{"compound": "2H-phase MoS2 (P63/mmc) with 1% I-for-S substitution (dopant concentration 3.7×10²⁰ cm⁻³)", "system": "ordered uncharged dopants in a bulk layered crystal, r2SCAN+rVV10-optimized lattice of the undoped material, spin-orbit effects ignored", "method": "r²SCAN on r²SCAN+rVV10 geometries", "remark": "not checked against measurements; its carriers are neither clearly free nor bound", "magnetic moment per dopant [μB]": 0.89, "magnetic moment on I [μB]": 0.05, "magnetic moment on I's neighbors [μB]": 0.59}
{"compound": "OsAl", "space_group": "Pm-3m", "system": "lanthanum diffusing by the vacancy mechanism, La substituting for Os together with an Os vacancy as the initial state, whose lowest-energy solute-vacancy complex places La on an Al site", "method": "PBEsol on r²SCAN geometries", "remark": "not checked against measurements; the host rearranges differently round the pair and the lone vacancy", "solute-vacancy binding energy (positive if they attract) [eV]": 0.53}
{"compound": "WSi2 (tungsten disilicide)", "space_group": "I4/mmm", "system": "Os_i defect", "method": "DFT-r2SCAN", "remark": "not checked against measurements; may not be converged with the cell's size", "solution energy (against bulk Os) [eV]": 6.55}
{"compound": "ordered Mg0.25Zn0.75Se", "space_group": "P-43m", "system": "Ge_Zn defect, ordered alloy", "method": "DFT-HSE06", "remark": "a charge may not be stable", "emission width at 300 K (hole capture at charge 0) [eV]": 0.36}
{"compound": "amorphous In-Zn mixed oxide with a molar In-to-Zn ratio of 1:5", "system": "O atom (bonded to 4 Zn; 3.03 Å from the defect) at interstitial H (charge -1; as a hydroxyl; nearest metals Zn at 2.4 Å, Zn at 2.6 Å, Zn at 2.7 Å, Zn at 2.9 Å and Zn at 3.0 Å)", "method": "DFT-r2SCAN", "remark": "such values missed their lab check; a learned potential made the glass; it may ionize in a larger cell; metals trap two of the electrons, and in HSE06 such forms are almost never as stable as charge +1", "quadrupole coupling C_Q of ¹⁷O [MHz]": -2.18, "field-gradient asymmetry η": 0.83}
{"compound": "Ge diffusion in bulk bcc Mo", "method": "RPBE", "remark": "the same calculation in r2SCAN missed its lab check", "energy of the substitutional Ge above the most stable state of Ge there [eV]": 0.00, "energy of the pair of substitutional Ge and a vacancy on Mo sites above the most stable state of Ge there [eV]": 2.41}
{"compound": "Al3Ir", "space_group": "P63/mmc", "system": "Ir vacancy", "method": "RPBE", "remark": "the same calculation in r2SCAN missed its lab check on diffusion in compounds; a lower path may exist; may depend on the cell's size; may not be converged with the cell's size; the crystal distorts easily, so it may depend on the cell", "migration barrier (in the basal plane) [eV]": 2.52, "saddle-point energy relative to the unreconstructed defect (in the basal plane) [eV]": 2.46, "migration barrier (along c) [eV]": 2.65, "migration barrier counted from the lowest metastable state on its path (along c) [eV]": 2.65, "saddle-point energy relative to the unreconstructed defect (along c) [eV]": 2.59}
{"compound": "0.25 ML O(fcc)/Ir(111)-(2×2)", "system": "intact adsorbed TiF4, surface coverage 0.98 nm⁻²", "method": "r²SCAN on r²SCAN+rVV10 geometries", "remark": "partly dissociated, with a bond stretched by over 18%; a bond of the surface opens", "work function with the adsorbate [eV]": 6.70}
{"compound": "PdSi (palladium monosilicide)", "space_group": "Pnma", "system": "freestanding 0.61 nm (001) film, 8-atomic-layer slab, both surfaces Si-terminated, unrelaxed spacing of 0.73 Å to the subsurface Pd layer, T = 300 K, transport along [010]", "method": "RPBE on rescaled r²SCAN geometries", "remark": "not checked against measurements", "ballistic conductance per width [G₀/nm]": 6.34, "ballistic conductance per cross-sectional area [×10¹⁵ S/m²]": 0.791, "ratio to the bulk's ballistic conductance per area": 1.63, "ratio to the bulk's conductivity (at the same constant relaxation time)": 1.38}
{"compound": "monoclinic HfO2", "space_group": "P21/c", "system": "Nb on Hf's site next to Sr on Hf's site, in its lowest form at each charge", "method": "DFT-HSE06", "remark": "the pair may not be bound; the supercell may bias an open shell's anisotropy; not checked against measurements", "lowest principal value of the elastic dipole (positive if it expands the crystal) (charge -3, Fermi level at the valence band top) [eV]": 14.1, "middle principal value of the elastic dipole (positive if it expands the crystal) (charge -3, Fermi level at the valence band top) [eV]": 20.1, "highest principal value of the elastic dipole (positive if it expands the crystal) (charge -3, Fermi level at the valence band top) [eV]": 31.6}
{"compound": "the first intermediate in the aqueous cleavage of the Si-N bond of SiF3-N(SiH3)2 (a cluster model of silicon nitride) by HF2⁻", "system": "1 further explicit water, etchant at 1 mol/L, associative path; at this point: adduct", "method": "ωB97M-V/SMD//B3LYP-D4", "Si-N Wiberg bond order (bond to the leaving group)": 0.74, "intrinsic atomic orbital charge on the central Si [e]": 1.99, "intrinsic atomic orbital charge on the leaving N [e]": -1.34}
{"compound": "β-Ga2O3 (010) surface without adsorbates", "system": "surface Ga atom (bonded to 3 O, and to C of the adsorbate; 0.1 Å above the adsorbate-free surface's top heavy atom) beside reacted GaMe3 (split into C2H6Ga (on O) and CH3 (on Ga)), surface coverage 0.73 nm⁻²", "method": "r²SCAN ΔSCF on r²SCAN+rVV10 geometries", "remark": "its lab check passed, but had no case like this; the surface is metastable, as it has a lower form; its calibration, in a metal, may not carry over; other products may be lower", "core-level Ga 2p3/2 binding energy (from the vacuum level of the adsorbate-free surface, calibrated to one measured line) [eV]": 1122.64}
{"compound": "wurtzite GaN", "space_group": "P63mc", "system": "Na on Ga's site, charge 0, Cs but nearly C3v symmetry, local vibrational mode: the 4th highest of 4, mostly of atoms other than the defect's Na, in a phonon gap", "method": "DFT-r2SCAN", "share of the mode's kinetic energy (on an N 2.22 Å from the defect's Na)": 0.45, "share of the mode's kinetic energy (on an N 2.21 Å from the defect's Na)": 0.29, "share of the mode's kinetic energy (on the defect's Na)": 0.04, "share of the mode's kinetic energy (on an N 2.19 Å from the defect's Na)": 0.03}
{"compound": "Ni(EtCp) adsorbed on Ni/Si-terminated NiSi(111) precovered with 1.3 (EtCp) per nm²", "system": "1.54 nm² cell", "method": "optB88-vdW//rev-vdW-DF2", "remark": "the same calculation in rev-vdW-DF2 missed its lab check on clean surfaces", "formation energy (against Ni(s), CH4(g) and H2(g)) [eV]": 5.21}
{"compound": "monoclinic zirconium dioxide", "space_group": "P21/c", "system": "(Mg_Zr–C_O) defect complex, minimum-energy configuration at every charge state", "method": "DD-r²SCAN", "remark": "not checked against measurements", "relaxation volume (charge +4, Fermi level at the valence band top) [Å³]": 9.5, "relaxation volume (charge +4, Fermi level at the conduction band bottom) [Å³]": 10.7, "slope of the formation energy with tensile biaxial strain in the (001) plane (charge +4, Fermi level at the valence band top) [meV/%]": -62, "slope of the formation energy with tensile strain under uniaxial stress along [100] (charge +4, Fermi level at the valence band top) [meV/%]": 57}
{"compound": "theta-aluminum oxide", "space_group": "C2/m", "system": "(Mg_Al–Mg_Al) defect complex, minimum-energy configuration at every charge state", "method": "DFT-r2SCAN", "remark": "not checked against measurements", "relaxation volume (charge +1, Fermi level at the valence band top) [Å³]": 11.2, "relaxation volume (charge +1, Fermi level at the conduction band bottom) [Å³]": 18.4}
{"compound": "TiSi2 (titanium disilicide)", "space_group": "Cmcm", "system": "platinum diffusing by the vacancy mechanism, on the Si site, paired with a V_Si, axes a < c < b", "method": "DFT-r2SCAN", "remark": "not checked against measurements", "solute-vacancy binding energy (positive if they attract) [eV]": -0.22}
{"compound": "an extra Cl atom in amorphous Al60Ti40", "system": "in one cell, at the highest saddle of the easiest endless path, with nearby atoms Ti 2.26, Al 2.29, Ti 2.33, Ti 2.34 Å away, without zero-point energy", "method": "PBEsol on rescaled r²SCAN geometries", "remark": "not checked against measurements; a most stable site has a host atom moved to another place, and a lower one may have been missed; for H in metallic glasses such barriers are mostly above the measured ones; a learned potential made the glass", "activation energy of diffusion [eV]": 1.90}
{"compound": "VSi2 (vanadium disilicide)", "space_group": "P6222", "system": "C_i diffusion, direction of maximum diffusivity, lying in (001), in 1 bar CH4 + 1 bar H2, extrapolated from the dilute limit ignoring compound formation", "method": "PBEsol + harmonic transition-state theory on rescaled r²SCAN geometries and vibrations", "remark": "not checked against measurements; reaching this path from the most stable site may cost more", "log10 of the permeability in atoms/(m s) (100 °C)": -36.5, "log10 of the permeability in atoms/(m s) (400 °C)": -8.0, "log10 of the permeability in atoms/(m s) (800 °C)": 5.5}
{"compound": "amorphous In-Ga mixed oxide with a molar In-to-Ga ratio of 1:5", "system": "O atom (bonded to 3 Ga; 2.72 Å from the defect) at an O vacancy with one H 2.9 Å away (charge -1; as H on metal; the missing O was bonded to 4 Ga; the metals nearest to the vacant site are Ga at 1.4 Å, Ga at 1.5 Å, Ga at 2.4 Å, Ga at 3.5 Å and Ga at 3.8 Å)", "method": "HSE06 on r²SCAN geometries", "remark": "such values missed their lab check; a learned potential made the glass; metals trap two of the electrons, and in HSE06 such forms are almost never as stable as charge +1", "quadrupole coupling C_Q of ¹⁷O [MHz]": 6.17}
{"compound": "amorphous multicomponent oxide with In, Ga and Zn cations in a mole ratio of 3:2:1", "system": "O atom (neighbours Ga at 1.87 Å (which has 4 O), Ga at 1.93 Å (4 O), In at 2.13 Å (6 O); 1.46 Å from the defect) at an O vacancy (charge +2; the missing O was bonded to 1 In and 2 Ga; nearest metals Ga at 1.7 Å, In at 2.4 Å, Ga at 2.9 Å, Ga at 3.0 Å and In at 3.4 Å)", "method": "r²SCAN with a full core hole", "remark": "such values missed their lab check; a learned potential made the glass; includes a lasting rearrangement of the glass", "shift of the onset of the O K-edge absorption (relative to the same atom without the defect) [eV]": -0.05, "shift of the centroid of the O K-edge absorption (relative to the same atom without the defect) [eV]": -0.33}
{"compound": "isolated Ta adatom on a 1T-HfS2 monolayer", "method": "HSE06//r²SCAN+rVV10", "remark": "the same calculation in r2SCAN+rVV10 missed its lab check on barriers", "hopping diffusion barrier in the easiest direction [eV]": 1.092}
{"compound": "solid Cd(C8H18O4)(hfac)2 (C8H18O4 has SMILES COCCOCCOCCOC)", "system": "molecular crystal, space group Pna21, 4 formula units per primitive cell", "method": "r²SCAN-D4//rev-vdW-DF2", "remark": "the same calculation in rev-vdW-DF2 missed its lab check on differences between like compounds", "static sublimation energy (no vibrations) [kJ/mol]": 129.2, "sublimation enthalpy at 298 K [kJ/mol]": 123.5, "D4 dispersion part of the static sublimation energy [kJ/mol]": 74.9}
{"compound": "amorphous In-Ga oxide (In:Ga = 2:1)", "system": "O atom (bonded to 3 In and 1 Ga; 2.55 Å from the defect) at interstitial H (charge +1; as a hydroxyl; nearest metals In at 2.5 Å, In at 2.5 Å, In at 2.8 Å, In at 3.0 Å and In at 3.1 Å)", "method": "DFT-r2SCAN", "remark": "not checked against measurements; a learned potential made the glass; without the cell's charged background, about 0.2 eV higher per unit of positive charge; with the core hole its sign may differ", "initial-state O 1s binding-energy shift (relative to its element's mean in the defect-free film) [eV]": -0.02, "initial-state O 1s binding-energy shift (relative to the same atom without the defect) [eV]": -0.05}
{"compound": "β-Si3N4(0001) with NH2 and NH coverages of 6.0 and 6.0 nm⁻²", "system": "etch step (*N)2(*NH)SiF + HF(g) → (*N)2SiF2···*NH2 (HF adding across the Si-N back bond (to *NH); biaxially strained by -2%), 1.44 nm² supercell", "method": "HSE06-D3(BJ)//r²SCAN+rVV10 with a CCSD(T) cluster correction", "remark": "not checked against measurements", "adsorption energy before reaction (negative if bound) [eV]": -0.71}
{"compound": "interstitial N atom just below the stepped (211) surface of rhodium", "system": "nitrogen overlayer of 5.6 atoms/nm² (4 per cell), most loosely bound atom at its most stable interstitial site within a depth of 2.15 Å, others left adsorbed", "method": "BEEF-vdW on rescaled rev-vdW-DF2 geometries", "remark": "the same calculation in rev-vdW-DF2 missed its lab check on pure metals; reference state: metastable, as a structure with two adatoms bonded lies lower", "energy relative to N on the surface [eV]": 0.62}
{"compound": "an O vacancy near the interface of amorphous Al2O3 on ZnO(11-20)", "system": "4.2 Å into the amorphous Al2O3 from interface 1, at a site bonded to 3 Al, Fermi level at the VBM of ZnO, against O2 molecules", "method": "HISS", "remark": "one site in one model; a lower structure may be missing; not checked against measurements", "formation energy (charge +2) [eV]": -3.19}
{"compound": "GaSb:S (F-43m, [S] = 1.1×10²¹ cm⁻³, 6.25% of the Sb sublattice)", "system": "neutral dopant repeated periodically, cell clamped at the dopant-free r2SCAN+rVV10 lattice, SO coupling ignored", "method": "DFT-r2SCAN", "remark": "the same calculation in HSE06 missed its lab check", "calculated change in the band gap (undoped host with as many electrons in jellium) [eV]": 0.000}
{"compound": "cubic scandia", "space_group": "Ia-3", "system": "(V_Sc–Y_Sc) defect complex, at the global minimum of its migration energy profile", "method": "DFT-r2SCAN", "remark": "a rival form or path lies close; not checked against measurements", "relaxation volume (charge -3, Fermi level at the valence band top) [Å³]": 16.9, "relaxation volume (charge -3, Fermi level at the conduction band bottom) [Å³]": 12.9}
{"compound": "V_Nb in a-Ni60Nb40", "system": "site-averaged", "method": "RPBE on r²SCAN geometries", "remark": "not checked against measurements; a learned potential made the glass; only 2 sites gave a value; sites were chosen for an easy hop of the host's atom", "barrier for a neighbouring Nb atom to hop in [eV]": 0.85}
{"compound": "Ta4N5", "space_group": "I4/m", "system": "V_N–C complex, most stable of the nonequivalent N vacancy sites", "method": "DFT-r2SCAN", "remark": "not checked against measurements", "log10 of the vacancies per host atom needed to trap half of the C (100 °C)": -62.2, "log10 of the vacancies per host atom needed to trap half of the C (400 °C)": -34.7, "log10 of the vacancies per host atom needed to trap half of the C (800 °C)": -21.9}
{"compound": "TaSi2 (tantalum disilicide)", "space_group": "P6222", "system": "freestanding 1.2 nm (10-10) film, 17 atomic layers, symmetric Si termination, as-cut d12 = 0.66 Å to the subsurface Si layer", "method": "PBEsol + non-self-consistent spin-orbit coupling on rescaled r²SCAN geometries", "density of states at the Fermi level [states/(eV atom)]": 0.510}